We ran r2SCAN on tetragonal ZnGa2GeN4 (space group I-42m) (temperature: 300) and found that its lattice thermal conductivity along the most conductive direction at 300 K (BTE, r2SCAN) is 91.89 W/mK, its average lattice thermal conductivity κL at 300 K without isotope scattering (Boltzmann transport equation, r2SCAN) is 98.11 W/mK, its proportion of heat-carrying phonon scattering due to four-phonon interactions in an r2SCAN BTE calculation at 300 K is 3.3 %, its phonon mean free path at 50% cumulative lattice thermal conductivity at 300 K (BTE, r2SCAN) is 355.3 nm, its r2SCAN-BTE κl ∥ a at 300 K is 87.02 W/mK and its b-axis lattice thermal conductivity at 300 K from the Boltzmann transport equation with r2SCAN is 87.02 W/mK.
When monoclinic YAlTe2Cl2 (space group P2/c) is calculated with r2SCAN, the cell volume per atom is 33.7 Å3/atom.
We ran HSE06 on cubic thallium(I) orthovanadate (space group I-43m) and found that its hole Fermi surface complexity factor (HSE06) is 10.8, its smallest eigenvalue of the HSE06 hole effective mass tensor is 1.88 m_e, its largest eigenvalue of the HSE06 hole effective mass tensor is 1.88 m_e, its smallest HSE06 direct gap between the top two valence bands near the band edge is 0.14 eV, its assured hole complexity factor calculated with the HSE06 hybrid functional is 5.3 and its assured m*_DOS,h (HSE06) is 6.32 m_e.
We ran r2SCANh on Hg6Cd2ZrTi7O24 (space group R3) and found that its theoretical Eg is 3.18 eV.
When trigonal InGeS (space group P3m1) is calculated with r2SCAN+rVV10, the total magnetic moment per atom is 0.00 μ_B/atom.
We ran HSEsol on orthorhombic InSbS3 (space group Pnma) and found that its cell volume per atom is 23.4 Å3/atom.
We ran r2SCAN on rhombohedral ScIn3S6 (space group R3) and found that its theoretical Eg is 1.89 eV.
When half-Heusler NaMgP is calculated with r2SCAN, the cell volume per atom is 21.1 Å3/atom.
We ran r2SCAN on the hexagonal VMo3N4 (10-10) surface (space group P63mc) and found that its surface formation energy is 2.24 J/m².
We ran r2SCAN on orthorhombic Mg2GeSe4 (space group Pnma) and found that its cell volume per atom is 23.9 Å3/atom.
When Fe2Ga2AlN5 (space group I-4m2) is calculated with r2SCAN, the total magnetic moment per atom is 0.00 μ_B/atom.
When orthorhombic ZnAlAsSe (space group Pmm2) is calculated with r2SCAN+rVV10, the cell volume per atom is 22.6 Å3/atom.